DFT results

Formula  Symmetry  Theory  Computed E_g [eV]
Ag2Ga2Se3S  C2  DFT-HSE06  1.59